First-principles data

r²SCAN with half a core hole gives an O atom (neighbours Ga at 1.85 Å (which has 4 O), Ga at 1.86 Å (4 O), In at 2.13 Å (4 O); 2.95 Å from the defect) at an O vacancy (charge 0; the missing O was bonded to 3 In and 1 Ga; nearest metals In at 1.5 Å, In at 2.1 Å, Ga at 2.5 Å, In at 2.8 Å and Ga at 3.5 Å) in amorphous InGaZnO4 (remark: such values missed their lab check; a learned potential made the glass) an O K-edge NEXAFS onset shift referenced to the same atom without the defect of 0.27 eV and a defect-induced shift of the same atom's O K-edge absorption centroid of 0.24 eV.